DFT results

Formula & Symmetry & Method & Volume [Å³ per atom] \\
\hline
CaCdO2 & P4/mmm & MACE-MPA-0 (machine-learned potential) & 14.6 \\